{"formula": "zinc-blende ZnSe", "sg": "F-43m", "case": "Sn on Se's site, neutral, 2 unpaired electrons", "xc": "r2SCAN + T-matrix", "remark": "not checked against measurements; leaves out scattering by the defect's spin or reorientation; rough, as its electronic state depends on the k-points; rough, as a distortion around the defect is nearly unstable", "lowest phonon scattering resonance frequency (sharp or broad) from phase-shift analysis [THz]": 0.60}
{"formula": "freestanding (111)-oriented film of R3-phase HfO2 (5 cation layers thick)", "case": "indexed on a 5.1 × 5.1 × 5.1 Å cell, with 2 × (O replaced by 2 F) on each face per 44 Å² cell, faces named by its polarization as cut", "xc": "LDA on r2SCAN+rVV10 geometries", "remark": "not checked against measurements; the film left that phase as it relaxed, and what it became depends on the search", "slab excess energy over the bulk crystal and isolated HF and H2O at 0 K, divided by the combined area of both faces [J m-2]": -0.422, "relative energy (references: monoclinic P21/c bulk, free HF and free H2O, 0 K) [meV per cation]": 67.0, "vacuum level offset ΔE_vac (positive polar face minus negative polar face) [eV]": 0.00}